DFT results

At the GGA-PBE level, Se$_{I}$ in Rb$_{2}$BrI (space group P4/mmm, #123) (substitution level 1/8) shows a net spin moment of the cell of 1.002 μB and a largest spin moment on one atom of 0.484 μB. According to GGA-PBEsol, Vac$_{Sr}^{0}$ in SrLaGaO$_{4}$ (strontium lanthanum gallate) (space group Imm2, #44) (biaxial ε$_{∥}$ = -1.5% on (100), 35 atoms/cell) (remark: doubtful: the moment doesn't fit the electron count, so bands are partly filled on this k-mesh) has a net spin moment of the cell of 0.788 μB and a largest spin moment on one atom of 0.098 μB. At the GGA-PBEsol level, Si$_{Al}$ (site 2 of 2) in ScGaAl$_{2}$N$_{4}$ (space group Pm, #6) (substitution level 1/8) shows a net spin moment of the cell of 0.926 μB and a largest spin moment on one atom of 0.197 μB. According to PW91, S$_{N}$ (site 2 of 4) in α-trisilicon tetranitride (substitution level 1/16) has a net spin moment of the cell of 0.937 μB and a largest spin moment on one atom of 0.041 μB. At the HSE06 level, Vac$_{Se}^{0}$ in a sheet of GeSSe (in-plane strain ε$_{xx}$ = ε$_{yy}$ = -1%, 36 atoms per cell) (remark: doubtful) shows a net spin moment of the cell of 0.000 μB. At the r²SCAN level, Zn$_{i}^{0}$ in Ni$_{3}$Zn$_{2}$O$_{8}$ (space group P6$_{3}$mc, #186) (26-atom host supercell) shows a net spin moment of the cell of 2.001 μB and a largest spin moment on one atom of 0.822 μB. At the GGA-PBEsol level, P$_{O}$ (site 2 of 4) in LaYNb$_{2}$O$_{8}$ (space group C2, #5) (12.5% P doping) shows a net spin moment of the cell of 1 μB and a largest spin moment on one atom of 0.272 μB. According to GGA-PBEsol, a neutral F vacancy (site 1 of 4) in AlF3 (space group Cmcm) (24-atom cell) has a net spin moment of the cell of 1 μB and a largest spin moment on one atom of 0.098 μB. At the PBE+D3(BJ) level, Te$_{Ga}^{0}$ in LaGaTe$_{3}$ (space group P3m1, #156) (35-atom host supercell) shows a net spin moment of the cell of 1 μB and a largest spin moment on one atom of 0.201 μB. At the PBE0 level, Br$_{S}$ (site 2 of 2) in KS (dipotassium disulfide) (space group P$\bar{6}$2m, #189) (5.56% Br doping) (remark: doubtful) shows a net spin moment of the cell of 1 μB and a largest spin moment on one atom of 0.501 μB. According to GGA-PBE, F$_{O}$ (next to 3 Mg and 3 Zn) in Mg$_{3}$ZnO$_{4}$ (space group R$\bar{3}$m, #166) (substitution level 1/16) (remark: doubtful) has a net spin moment of the cell of 0.124 μB and a largest spin moment on one atom of 0.010 μB. According to GGA-PBEsol, Sb$_{Al}^{0}$ (site 4 of 4) in GaAl$_{2}$Sb$_{3}$ (space group P3m1, #156) (36-atom host supercell) has a net spin moment of the cell of 0.058 μB and a largest spin moment on one atom of 0.006 μB. According to LDA, Vac$_{P}^{0}$ (3-fold site) in AlB$_{3}$N$_{2}$P$_{2}$ (space group Cm, #8) (32-atom host supercell) (remark: doubtful) has a net spin moment of the cell of 0.004 μB and a largest spin moment on one atom of 0.000 μB. According to TPSS, Ta$_{Ge}$ in GeSiO$_{4}$ (space group Cmmm, #65) (substitution level 1/4) has a net spin moment of the cell of 1 μB and a largest spin moment on one atom of 0.697 μB. At the GGA-PBEsol level, N$_{S}$ (site 4 of 4) in 8H-zinc monosulfide (space group P6$_{3}$mc, #186) (12.5% N doping) shows a net spin moment of the cell of 0.937 μB and a largest spin moment on one atom of 0.496 μB. At the r²SCAN level, C$_{N}$ (next to 3 Ga and 3 In) in GaAlInN$_{3}$ (space group P3m1, #156) (16.7% C doping) (remark: doubtful) shows a net spin moment of the cell of 0.210 μB and a largest spin moment on one atom of 0.099 μB. At the r2SCAN+rVV10 level, a neutral H interstitial in Rb2MnS2 (space group Ibam) (30-atom cell) (remark: not the ground state) shows a net spin moment of the cell of 29 μB and a largest spin moment on one atom of 4.217 μB. According to GGA-PBEsol, Vac$_{Ca}^{0}$ in CaSeO$_{4}$ (calcium selenate) (space group P6$_{2}$22, #180) (36-atom host supercell) (remark: doubtful: the moment doesn't fit the electron count, so bands are partly filled on this k-mesh) has a net spin moment of the cell of 0.557 μB and a largest spin moment on one atom of 0.074 μB. At the PBE+D3(BJ) level, Zn$_{Ga}$ (site 1 of 4) in Ga$_{4}$Se$_{3}$S (space group P3m1, #156) (substitution level 1/16) (remark: doubtful: the moment doesn't fit the electron count, so bands are partly filled on this k-mesh) shows a net spin moment of the cell of 0.555 μB and a largest spin moment on one atom of 0.027 μB. At the GGA-PBEsol level, Ge$_{Nb}$ in ilmenite lithium metaniobate (substitution level 1/8) shows a net spin moment of the cell of 0.999 μB and a largest spin moment on one atom of 0.182 μB. According to GGA-PBEsol, Vac$_{Ga}^{0}$ (site 1 of 5) in Ga$_{5}$AlAs$_{6}$ (space group P3m1, #156) (48-atom host supercell) (remark: doubtful: the moment doesn't fit the electron count, so bands are partly filled on this k-mesh) has a net spin moment of the cell of 0.593 μB and a largest spin moment on one atom of 0.067 μB. According to r²SCAN, Si$_{6}$CN$_{7}$ (space group P1, #1) (close dopant pair) (remark: doubtful) has a net spin moment of the cell of 2 μB. At the r²SCAN level, Vac$_{Zn}^{0}$ in zinc metagermanate ilmenite (40-atom host supercell) shows a net spin moment of the cell of 2 μB and a largest spin moment on one atom of 0.163 μB. According to rSCAN, Vac$_{Al}^{0}$ (site 1 of 3) in Al$_{6}$P$_{5}$N (space group P31m, #157) (36-atom host supercell) (remark: doubtful: the moment doesn't fit the electron count, so bands are partly filled on this k-mesh) has a net spin moment of the cell of 2.742 μB and a largest spin moment on one atom of 0.301 μB. According to HSE06, Fe substituting for Ni in NiAl2O4 (space group Fd-3m) (1 in 4) has a net spin moment of the cell of 10 μB and a largest spin moment on one atom of 3.251 μB. At the GGA-PBE level, the Mg(Al) defect (site 1 of 2) in InGaAl2N4 (space group #8) (25% Mg substitution) (remark: doubtful: the moment doesn't fit the electron count, so bands are partly filled on this k-mesh) shows a net spin moment of the cell of 0.860 μB and a largest spin moment on one atom of 0.228 μB. At the LDA level, B substituting for Ge in alpha-quartz GeO2 (space group P3121) (1 in 9) shows a net spin moment of the cell of 1 μB and a largest spin moment on one atom of 0.234 μB. According to GGA-PBE, Vac$_{Al}^{0}$ in ScInAlN$_{3}$ (space group P3m1, #156) (24-atom host supercell) (remark: doubtful: the moment doesn't fit the electron count, so bands are partly filled on this k-mesh) has a net spin moment of the cell of 1.539 μB and a largest spin moment on one atom of 0.319 μB. According to GGA-PBEsol, Ni$_{Co}$ in TiNbCo$_{3}$Al$_{3}$ (space group R$\bar{3}$m, #166) (substitution level 1/12) (remark: doubtful) has a net spin moment of the cell of 1.118 μB. According to LDA, As$_{Si}$ (next to 1 Ge and 3 Si) in Sn$_{2}$Ge$_{3}$Si$_{3}$ (space group P3m1, #156) (8.33% As doping) (remark: doubtful) has a net spin moment of the cell of 0.289 μB and a largest spin moment on one atom of 0.044 μB. According to GGA-PBE, C substituting for N (site 2 of 2) in beta-Ge3N4 (space group P63/m) (12.5% C) (remark: doubtful) has a net spin moment of the cell of 0.111 μB and a largest spin moment on one atom of 0.100 μB. According to GGA-PBE, Vac$_{Al}^{0}$ (site 1 of 4) in Al$_{4}$As$_{3}$Sb (space group P3m1, #156) (32-atom host supercell) (remark: doubtful) has a net spin moment of the cell of 0.987 μB.